monoclinic HfO2 [P21/c], As on O's site, threefold O site, charge +1, As relaxed off the site, like an interstitial beside a vacancy, no free-carrier scattering, 1e20 defects/cm³ / PBEsol (partly with r2SCAN force constants) + T-matrix and Boltzmann transport (remark: the same calculation in r2SCAN missed its lab check on dopants that give free carriers; the defect's scattering is probably a little low; the host's anharmonic force constants fit less well than usual) / mean defect scattering rate of 1.5 THz phonons 58 ns⁻¹ / mean defect scattering rate of 2 THz phonons 89 ns⁻¹ / mean defect scattering rate of 3 THz phonons 94 ns⁻¹ / mean defect scattering rate of 4 THz phonons 92 ns⁻¹ / mean defect scattering rate of 6 THz phonons 130 ns⁻¹ / mean defect scattering rate of 8 THz phonons 130 ns⁻¹